With GGA-PBEsol, we obtain for Al2CuCoRu2Ti2 in I-4, no. 82 an E_f of -0.62 eV per atom.